r2SCAN+rVV10 with HSE06 band edges gives K(110) on LiAlO2(100) (γ-LiAlO2 structure) an electron barrier of 1.92 eV.

r2SCAN+rVV10 with HSE06 band edges gives a TiW(100) [bcc (100)]/BiF3(010) stack (remark: this method failed a lab check: a barrier's change between two metals on one substrate) an electron barrier of 0.77 eV.

r2SCAN with HSE06 band edges predicts that MgLa on InP(110) (remark: this method failed its lab check) has an electron barrier of 0.15 eV.

r2SCAN+rVV10 with HSE06 band edges predicts that P63/mmc Cd(0001) on Fd-3m MgSc2S4(100) (remark: this method failed a lab check: a barrier's change between two metals on one substrate) has an electron barrier of 0.29 eV.

r2SCAN+rVV10 with HSE06 band edges gives 1L BiOI supported on IrO2(110) (remark: the sheet didn't stay whole; this method failed a lab check: a barrier's change between two contacts, against spectra) an electron barrier of -0.068 eV.

r2SCAN+rVV10 with HSE06 band edges gives a PtTe2(0001)/BP(111)B stack (remark: this method failed a lab check: a barrier's change between two metals on one substrate) an electron barrier of 1.24 eV and a hole barrier of 0.70 eV.

r2SCAN with HSE06 band edges predicts that a Pb/InAlAs2(001) Schottky junction (remark: this method failed a lab check: a barrier's change between two contacts on one III–V crystal; this method failed a lab check: a barrier's change between two nitrides or other such compounds on Si or Ge) has an electron barrier of 0.70 eV and a hole barrier of 0.66 eV.

r2SCAN with HSE06 band edges gives YPb2 on Si(111) (remark: this method failed its lab check) an electron barrier of 0.47 eV and a hole barrier of 0.65 eV.

r2SCAN+rVV10 with HSE06 band edges predicts that a fcc Co(110)/Bi12SiO20(110) stack (remark: this method failed a lab check: a barrier's change between two metals on one substrate) has an electron barrier of 1.16 eV.

r2SCAN+rVV10 with HSE06 band edges gives a TiAlN2(001) [rock salt (100)]/PbF2(111) stack (remark: this method failed a lab check: a barrier's change between two metals on one substrate) an electron barrier of 1.17 eV.

r2SCAN with HSE06 band edges predicts that Hf on AlN(0001) (remark: this method failed its lab check) has an electron barrier of 3.30 eV and a hole barrier of 2.31 eV.

r2SCAN+rVV10 with HSE06 band edges gives Pm-3m VRh3(100) on Pnnm FeSe2(101) (remark: this method failed a lab check: a barrier's change between two metals on one substrate) an electron barrier of 0.74 eV and a hole barrier of 0.81 eV.